Ni2 Si2 Zr1 (I4/mmm, No. 139) by r2SCAN meta-GGA => compression modulus 184 GPa
Co4 Ge1 Mn2 W1 (I4$_1$/amd, No. 141), transition: Curie by PBE force theorem => θ$_{CW}$ (magnetic force theorem) 1073 K, magnon bandwidth from the magnetic force theorem 536 meV, force-theorem spin wave stiffness coefficient 438 meV Å²
Rh3 Si1 (Pnma, No. 62) by r2SCAN meta-GGA => formation energy from the elements -0.53 eV atom⁻¹
Pb1 S2 Sn1 (Pmn2$_1$, No. 31) by optB86b-vdW => D$_{calc}$ 6.33 g/cc, signed distance to the hull of all other phases (positive above) 25 meV/atom; vs expt.: Pb1 S2 Sn1 (teallite, Pnma): density = 6.4 g/cm³